Q: What does r²SCAN give for orthorhombic MgZn2S3 (space group Cmc21)?
A: The rms displacement of Mg along one axis at 0 K is 5.9 pm, the rms displacement of Mg along one axis at 300 K is 10.7 pm, the rms displacement of S along one axis at 0 K is 5.1 pm, the rms displacement of S along one axis at 300 K is 9.4 pm, the rms displacement of Zn along one axis at 0 K is 4.8 pm and the rms displacement of Zn along one axis at 300 K is 10.5 pm.

Q: What does r²SCAN give for orthorhombic InSbS3 (space group Pnma)?
A: The rms displacement of S along one axis at 0 K is 5.3 pm, the rms displacement of S along one axis at 300 K is 10.9 pm, the rms displacement of In along one axis at 0 K is 4.2 pm, the rms displacement of In along one axis at 300 K is 11.1 pm, the rms displacement of Sb along one axis at 0 K is 4.4 pm and the rms displacement of Sb along one axis at 300 K is 12.7 pm.

Task: estimate the r²SCAN result for triclinic AgAlSi3O8 (space group P-1).
Answer: rms displacement of Ag along one axis at 0 K 5.4 pm and rms displacement of Ag along one axis at 300 K 17.2 pm

Q: What does r²SCAN give for wurtz-stannite Cu2CdSiS4?
A: The rms displacement of Cd along one axis at 0 K is 4.5 pm and the rms displacement of Cd along one axis at 300 K is 11.9 pm.

Task: estimate the r²SCAN result for tetragonal Cu2BeSiS4 (space group I-42m).
Answer: rms displacement of Be along one axis at 0 K 7.0 pm, rms displacement of Be along one axis at 300 K 9.6 pm, rms displacement of Si along one axis at 0 K 4.7 pm, rms displacement of Si along one axis at 300 K 7.6 pm, rms displacement of S along one axis at 0 K 4.8 pm and rms displacement of S along one axis at 300 K 8.1 pm

Task: estimate the r²SCAN result for tetragonal Hf2ON2 (space group I4/mmm).
Answer: rms displacement of N along one axis at 0 K 5.1 pm, rms displacement of N along one axis at 300 K 7.6 pm, rms displacement of O along one axis at 0 K 6.5 pm, rms displacement of O along one axis at 300 K 10.9 pm, rms displacement of Hf along one axis at 0 K 2.7 pm and rms displacement of Hf along one axis at 300 K 6.2 pm

Q: What does r²SCAN give for cubic HgCd3Se4 (space group P-43m)?
A: The rms displacement of Se along one axis at 0 K is 4.6 pm, the rms displacement of Se along one axis at 300 K is 13.1 pm, the rms displacement of Cd along one axis at 0 K is 4.8 pm, the rms displacement of Cd along one axis at 300 K is 15.0 pm, the rms displacement of Hg along one axis at 0 K is 4.8 pm and the rms displacement of Hg along one axis at 300 K is 18.2 pm.

Task: estimate the r²SCAN result for Ag2CdSiS4 (space group Pmn21).
Answer: rms displacement of Si along one axis at 0 K 4.9 pm, rms displacement of Si along one axis at 300 K 10.1 pm, rms displacement of S along one axis at 0 K 5.4 pm, rms displacement of S along one axis at 300 K 12.3 pm, rms displacement of Ag along one axis at 0 K 5.6 pm and rms displacement of Ag along one axis at 300 K 18.0 pm

Task: estimate the r²SCAN result for rhombohedral Mg2InNbO6 (space group R3).
Answer: rms displacement of In along one axis at 0 K 3.3 pm and rms displacement of In along one axis at 300 K 6.3 pm

Task: estimate the r²SCAN result for chalcopyrite InGaP2 (space group I-42d).
Answer: rms displacement of P along one axis at 0 K 4.8 pm, rms displacement of P along one axis at 300 K 8.5 pm, rms displacement of Ga along one axis at 0 K 4.3 pm, rms displacement of Ga along one axis at 300 K 8.9 pm, rms displacement of In along one axis at 0 K 4.0 pm and rms displacement of In along one axis at 300 K 9.3 pm

Task: estimate the r²SCAN result for beta-Y2Si2O7 (space group C2/m).
Answer: rms displacement of O along one axis at 0 K 5.9 pm, rms displacement of O along one axis at 300 K 9.6 pm, rms displacement of Si along one axis at 0 K 4.0 pm, rms displacement of Si along one axis at 300 K 6.7 pm, rms displacement of Y along one axis at 0 K 3.6 pm and rms displacement of Y along one axis at 300 K 7.1 pm

Q: What does r²SCAN give for cubic Zn4Se3S (space group P-43m)?
A: The rms displacement of S along one axis at 0 K is 5.0 pm, the rms displacement of S along one axis at 300 K is 9.2 pm, the rms displacement of Zn along one axis at 0 K is 4.8 pm, the rms displacement of Zn along one axis at 300 K is 10.9 pm, the rms displacement of Se along one axis at 0 K is 4.1 pm and the rms displacement of Se along one axis at 300 K is 9.3 pm.

Task: estimate the r²SCAN result for ZnGeAsP (space group I212121).
Answer: rms displacement of P along one axis at 0 K 4.8 pm, rms displacement of P along one axis at 300 K 8.3 pm, rms displacement of Zn along one axis at 0 K 4.6 pm, rms displacement of Zn along one axis at 300 K 9.9 pm, rms displacement of Ge along one axis at 0 K 4.0 pm and rms displacement of Ge along one axis at 300 K 8.2 pm

Task: estimate the r²SCAN result for orthorhombic BaCuScTe3 (space group Cmcm).
Answer: rms displacement of Sc along one axis at 0 K 5.1 pm, rms displacement of Sc along one axis at 300 K 10.9 pm, rms displacement of Cu along one axis at 0 K 5.4 pm, rms displacement of Cu along one axis at 300 K 13.5 pm, rms displacement of Te along one axis at 0 K 3.9 pm and rms displacement of Te along one axis at 300 K 10.1 pm

Task: estimate the r²SCAN result for tetragonal CuCd2GaSe4 (space group I-42m).
Answer: rms displacement of Cd along one axis at 0 K 4.6 pm and rms displacement of Cd along one axis at 300 K 13.3 pm

Task: estimate the r²SCAN result for Ag2CdSnS4 (space group Pmn21).
Answer: rms displacement of Sn along one axis at 0 K 4.1 pm and rms displacement of Sn along one axis at 300 K 11.7 pm